Task: estimate the G0W0@r²SCAN result for Cs2CuNbSe4 in Fddd, No. 70.
Answer: calculated electronic energy gap E_g in the G0W0 approximation 2.80 eV